Q: What does LDA give for IrAg2Zn8(010) surface (Immm, no. 71) (10.1 Å thick film) (remark: doubtful: it includes the strain energy of another functional's geometry)?
A: The surface energy per unit area is 1.80 J m⁻².

Q: What does rVV10 give for Mg2ZnSn5O8 (Pmm2)?
A: The m_h* (harmonic average over directions) is 1.664 m₀ and the mixing enthalpy with respect to P4mm Mg3Sn5O8 and P4mm Zn3Sn5O8 is 1.975 meV/atom.

Task: estimate the HSE06 result for a neutral B-on-P antisite (site 1 of 7) in Ga4Al2BP7 (R3m) (56-atom cell).
Answer: calculated widest band gap in the vicinity of the Fermi level 0.845 eV and calculated electronic gap between occupied and empty levels 0.000 eV

Task: estimate the HSE06 result for Hg3Zn2Se2Te3(010) surface (Cm, no. 8) (8.7 Å thick film).
Answer: conduction band minimum below the vacuum level 3.94 eV

Task: estimate the r2SCAN result for a neutral Rh vacancy in LaRhPdSbAs (P4/nmm) (30-atom cell).
Answer: average outward relaxation of the first-neighbor shell around the defect -0.001 Å and largest displacement of a host atom 0.111 Å

Task: estimate the PET-OMat-S (machine-learned potential) result for Pt2Ni3B2(110) surface (C2/m, no. 12) (8.4 Å thick film).
Answer: surface energy per unit area 2.21 J m⁻²

Q: What does rMS-RPBEl give for La2Pd2Pt4Ga (C2, no. 5) (remark: doubtful: it includes the strain energy of another functional's geometry)?
A: The ΔH_f is -0.91 eV/atom.

Q: What does r2SCAN give for Cd4S2TeSe (I-4)?
A: The calculated band gap is 1.18 eV.

Q: What does HSE06 give for carbon replacing phosphorus (site 3 of 5) in Nb8AsP7 (Amm2, no. 38) (1 out of 14)?
A: The energy of substitution is 2.76 eV.

Q: What does rMS-RPBEl give for VWAsP(010) surface (Pmn21, no. 31) (17.1 Å thick film)?
A: The vacuum work function is 4.64 eV.

Q: What does MS0 give for Sr2YRh4Sb3 (P-4m2)?
A: The average DOS within approximately ±0.4 eV of the Fermi level is 0.628 states/eV per atom.

Task: estimate the HISS result for nitrogen replacing oxygen in Sc2Ti2Sn2O (I4/mmm, no. 139) (1 out of 5) (remark: doubtful: the cells may differ in a second way, such as a distortion that only some of them made, so their differences needn't come from the stated change).
Answer: average DOS within approximately ±0.4 eV of the Fermi level 0.453 states/eV per atom

Task: estimate the r2SCAN+SOC result for a neutral Ca-on-Pt antisite in CaPt3B (P-6m2) (30-atom cell, from the pure elements) (remark: doubtful: it includes the strain energy of another functional's geometry).
Answer: defect formation energy 1.94 eV

Q: What does HSE06 give for MnCoGa(100) surface (I4mm, no. 107) (5.9 Å thick film)?
A: The average DOS within approximately ±0.2 eV of the Fermi level is 0.276 states/eV per atom, the spin polarization around the Fermi energy is 13.79 % and the maximum local spin moment is 4.136 Bohr magnetons.

Task: estimate the rMS-RPBEl result for zinc replacing indium (4-fold site) in In2Te3 (P1, no. 1) (1 out of 14) (remark: doubtful: it includes the strain energy of another functional's geometry).
Answer: energy of substitution 0.41 eV

Q: What does r2SCAN+SOC give for a neutral tellurium-on-selenium antisite defect (site 1 of 2) in Cd4SSe2Te (Pma2, no. 28) (vs. pure elements, 32 atoms/cell) (remark: doubtful: it includes the strain energy of another functional's geometry)?
A: The defect formation energy is 0.51 eV.

Q: What does PBEsol give for a (100) film of MoFePtNi (about 7 Å thick, with Cr for the outermost Fe)?
A: The magnetic moment is 0.55 μ_B/atom.

Q: What does PET-OMat-S (machine-learned potential) give for HfTi2MoN4 (P2/m, no. 10)?
A: The ΔH_f is -1.39 eV/atom.

Q: What does r2SCAN+D3(BJ) give for fluorine replacing nitrogen (site 1 of 2) in orthorhombic ZnGeN2 (Pna21, no. 33) (1 out of 16)?
A: The calculated widest band gap in the vicinity of the Fermi level is 2.428 eV and the calculated electronic gap between occupied and empty levels is 2.428 eV.
In experiments on undoped ZnGeN2 (Pna21), the band gap is 3.4 eV (direct).

Q: What does HSE06 give for Zr substituting for Y in Y2PtCu4Ga3 (P-4m2) (1 in 8)?
A: The average DOS within approximately ±0.4 eV of the Fermi level is 0.430 states/eV per atom.

Q: What does HSE06 give for Ta5Nb2(001) surface (I4/mmm, no. 139) (11.5 Å thick film)?
A: The vacuum work function is 3.63 eV.

Task: estimate the r2SCAN result for Sc5CN4 (I4/m).
Answer: calculated band gap 0.00 eV

Task: estimate the r2SCAN result for Ca2ZrPd9 (P4/mmm, no. 123).
Answer: a 4.051 Å and lattice constant c 12.24 Å

Q: What does HISS give for InGaSSe (P3m1, no. 156)?
A: The calculated band gap is 1.87 eV.

Task: estimate the PBEsol result for a neutral vacant manganese site in CrMn2C (Cmcm, no. 63) (vs. pure elements, 24 atoms/cell).
Answer: defect formation energy 2.31 eV

Task: estimate the r2SCAN result for a neutral cobalt-on-manganese antisite defect in Ca3CoMnO6 (R-3c, no. 167) (44 atoms/cell).
Answer: average outward relaxation of the first-neighbor shell around the defect 0.013 Å and largest displacement of a host atom 0.054 Å

Task: estimate the HSE06 result for RhAl3(0001) surface (P63/mmc, no. 194) (15.5 Å thick film) (remark: doubtful: it includes the strain energy of another functional's geometry).
Answer: surface energy per unit area 1.63 J m⁻²

Q: What does r2SCAN+rVV10 give for the (010) surface of Ca3Al2Si2 (Immm) (8.9 Å film)?
A: The surface energy per unit area is 1.10 J m⁻².

Task: estimate the PBEsol result for a neutral Al-on-Zr antisite (14-fold site) in Zr2Pd2Ag2InAl (P-4m2) (32-atom cell).
Answer: average DOS within approximately ±0.4 eV of the Fermi level 0.457 states/eV per atom

Q: What does r2SCAN give for a neutral vacant silicon site in CaAu6Si2 (P4/mmm, no. 123) (36 atoms/cell)?
A: The average outward relaxation of the first-neighbor shell around the defect is -0.075 Å and the largest displacement of a host atom is 0.105 Å.

Q: What does r2SCAN give for the (010) surface of HfMnO4 (P2/c) (10.3 Å film) (remark: not the ground state)?
A: The maximum local spin moment is 2.555 Bohr magnetons.

Q: What does PET-OMat-S (machine-learned potential) give for Mn substituting for Fe in V3Fe (Pm-3n) (1 in 8)?
A: The energy of substitution is 0.12 eV.